Calculated properties

cobalt metatitanate [R3c], element: Co by PBEsol+U+V -> mean linear-response U 7.56 eV, average intersite interaction V with the ligands from linear-response theory 0.90 eV, d character of the VBM (PBEsol+U+V) 21 %
Mn4AsBr5 [Cm], element: Mn by PBEsol+U+V -> mean linear-response U 5.27 eV, average intersite interaction V with the ligands from linear-response theory 0.05 eV, d character of the VBM (PBEsol+U+V) 11 %
La2CrO2I4 [P21/m], element: Cr by PBEsol+U+V -> mean linear-response U 5.81 eV, average intersite interaction V with the ligands from linear-response theory 0.04 eV, d character of the VBM (PBEsol+U+V) 7 %
WMoF6 [P4/mmm], element: Mo by PBEsol+U+V -> mean linear-response U 4.56 eV, average intersite interaction V with the ligands from linear-response theory 1.59 eV, d character of the VBM (PBEsol+U+V) 76 %